DFT results

| Compound | Case | Theory | Remark | Activation barrier (from the molecule's lowest state beside the bond) [eV] |
|---|---|---|---|---|
| Ta2O5 in non-crystalline form | reaction Ta-O + HCl → Ta-Cl + H-O of one molecule with one Ta-O bond, at the bond with the lowest-energy activated complex found | r2SCAN+rVV10 | barely checked against measurements; a learned potential made the glass; probably about 0.2 eV too low, to judge by coupled cluster on molecules; the search is unsure in glasses with a metal; the molecule may have easier ways to react; the attacked bond doesn't fully break; a higher saddle may lie on the way | 0.24 |